First-principles data

DFT-r2SCAN run on S substituting for Si at the (103)[010] symmetric tilt grain boundary in C11b MoSi2, one solute atom per 0.99 nm² (remark: not checked against measurements) finished: E_seg at the most stable segregation site, relative to a substitutional site in bulk MoSi₂ (negative if bound) = -0.27 eV
DFT-r2SCAN run on As replacing Si at the coincidence heterointerface of the tetragonal polymorph of MoSi₂, (110) face, and the N-terminated (0001) face of WC-prototype TaN, substituting on the most open Si site, one solute atom per 0.71 nm², matched at 4:9 surface cells, rotated by 0.1°, TaN strained by 2.8% and 2.5% (remark: not checked against measurements; an idealized interface, with no sites tried inside the TaN) finished: energy of the segregated solute minus that of the solute on a substitutional site in bulk MoSi₂ = -0.78 eV